Computed values

At the r²SCAN+rVV10 level, Cs₃Er₂PuS₆ (#12) shows a Pu site magnetic moment without 4f moments of 4.73 μ_B. According to r²SCAN+rVV10, Rb₃Pm₃PaS₈ (#166) has a Pa site magnetic moment without 4f moments of 0.90 μ_B. According to DFT-r2SCAN, LiNd2Si2 (P4/mbm) has a Li site magnetic moment without 4f moments of 0.08 μ_B and a Nd site magnetic moment without 4f moments of 0.10 μ_B. According to r²SCAN+U, PmCrWO₆ (#163) has a Cr site magnetic moment without 4f moments of 2.43 μ_B. According to DFT-r2SCAN, Tb₃Co₁₁B₄ (#191) has a B site magnetic moment without 4f moments of -0.03 μ_B. According to DFT-r2SCAN, MgCu4Sn-type NdMgNi₄ has a Nd site magnetic moment without 4f moments of -0.04 μ_B and a Ni site magnetic moment without 4f moments of 0.22 μ_B. At the DFT-r2SCAN level, SmFe₄Al₈ (#139) shows a Sm site magnetic moment without 4f moments of -0.09 μ_B and a Fe site magnetic moment without 4f moments of 2.05 μ_B. At the DFT-r2SCAN level, Tm₃Co₁₁B₄ (#191) shows a B site magnetic moment without 4f moments of -0.03 μ_B. At the r²SCAN+U level, NdTiO3 (Pnma) shows a Ti site magnetic moment without 4f moments of 0.68 μ_B. According to r²SCAN+rVV10, K₂Ho₂PaSe₆ (#12) has a Pa site magnetic moment without 4f moments of 0.96 μ_B. At the DFT-r2SCAN level, Sm₂Fe₁₇H₃ (#166) shows a Sm site magnetic moment without 4f moments of -0.21 μ_B. According to r²SCAN+rVV10, Nd₃MnBi₅ (#193) has a Mn site magnetic moment without 4f moments of 4.16 μ_B. According to DFT-r2SCAN, Nd6PuO12 (R-3) has a Pu site magnetic moment without 4f moments of 2.09 μ_B. According to r²SCAN+U, Ho₂NiB₄O₁₀ (#14) has a Ni site magnetic moment without 4f moments of 1.67 μ_B. At the r²SCAN+rVV10 level, Tb₆RhBr₁₀ (#2) shows a Rh site magnetic moment without 4f moments of -0.06 μ_B. At the DFT-r2SCAN level, BaTmPuO₆ (#163) shows a Pu site magnetic moment without 4f moments of 1.16 μ_B and an O site magnetic moment without 4f moments of -0.06 μ_B. According to r²SCAN+rVV10, Rb₄Pr₃NpS₈ (#166) has a Np site magnetic moment without 4f moments of 3.65 μ_B. At the DFT-r2SCAN level, DyFe₂Ge₂ (#139) shows a Fe site magnetic moment without 4f moments of 2.76 μ_B and a Ge site magnetic moment without 4f moments of -0.05 μ_B. According to r²SCAN+U, Tm₂V₂O₇ (#227) has a V site magnetic moment without 4f moments of 0.84 μ_B.